GaAs (F-43m), ordered alloy with B on 1 of 8 Ga sites, neutral Ga7BAs8 cell of symmetry F-43m / DFT-r2SCAN (remark: good to about 1 Å³) / ΔV per B atom vs. the undoped host -19.6 Å3